zinc-blende HgSe, Bi substituting for Hg, site fraction 1/16
functional: r2SCAN
cell parameter a: 6.242 Å
average distance from the impurity site to the 4 nearest atoms: 2.847 Å
ΔV/V (per-atom volumes): 2.452 %

MgSnO3 in R3c, (11-20) surface, 7.9 Å film
functional: TASK
theoretical minimum direct band gap: 2.575 eV

Ni₂CuAgRu₂ in Pm
functional: PBEsol
density of states within about 0.4 eV of the Fermi energy: 1.357 states/eV per atom
spin polarization P close to the Fermi level: -4.91 %
largest on-site spin moment: 0.547 Bohr magnetons
enthalpy of mixing ΔH_mix from the Amm2 end members Ru₂AgCu₃ and Ru₂AgNi₃: 11.30 meV/atom

α-B in R-3m, substitutional Co (7-fold site), site fraction 1/48
functional: HSE06
remark: doubtful: it includes the strain energy of another functional's geometry
substitution energy E_sub: 1.55 eV